compound & space group & case & method & vacuum work function [eV] \\
\hline
OsGe2 & Cmce & (201) surface & r²SCAN+rVV10 & 4.63 \\